Simulation summary

We ran transition-state theory on r2SCAN+rVV10 on MoO2Cl2 adsorbed on amorphous HfO2 with 6.7×10¹⁴ OH/cm² (1.19 nm² cell, gas at 10 Pa) (remark: not checked against measurements; one patch of a glass that a learned potential made) and found that its log10 θ_eq of the intact molecule at 250 °C, neglecting reactions is 0.0.